Task: estimate the DFT-PBE result for SiO2 (Pna21) (applied [100]–[010] shear of +2.25%).
Answer: CBM effective mass 0.55 m₀
As measured, SiO2 (amorphous) has an electron mass of 0.5 m_e (film, tunnelling effective mass, thermally grown thin oxide, Fowler-Nordheim tunnelling).

Q: What does revPBE+D3(BJ) give for Sb2AsPO10 (C2)?
A: The CBM effective mass is 0.55 m₀.

Q: What does DFT-PBE give for Mo2ZnCdO8 (P2) (-0.8% (100) biaxial strain)?
A: The CBM effective mass is 1.51 m₀.

Q: What does PW91 give for AlGa2InO6 (Cm)?
A: The CBM effective mass is 0.23 m₀.

Q: What does mBJ give for MgAg2GeS4 (Ama2)?
A: The CBM effective mass is 0.32 m₀.

Q: What does DFT-PBE give for Ti2ZrPb3O9 (Cmm2) (applied [010]–[100] shear of +6.75%) (remark: doubtful)?
A: The CBM effective mass is 1.20 m₀.

Task: estimate the DFT-PBEsol result for Al3In2P4As (R3m).
Answer: CBM effective mass 0.35 m₀

Task: estimate the DFT (LDA) result for Mg2CdZnO4 (P4/mmm) (remark: doubtful: the gap is so narrow that the bands may be inverted).
Answer: CBM effective mass 0.22 m₀